Simulation summary

RbGa(NH2)4 [P4/n] by r²SCAN+rVV10 => Rb 4p PDOS per atom integrated over occupied states 6.0, centre of gravity of the occupied Rb 4p states with respect to the top of the valence band -9.95 eV, Ga 4s PDOS per atom integrated over occupied states 0.8, centre of gravity of the occupied Ga 4s states with respect to the top of the valence band -7.38 eV, Ga 4p PDOS per atom integrated over occupied states 1.1, centre of gravity of the occupied Ga 4p states with respect to the top of the valence band -3.01 eV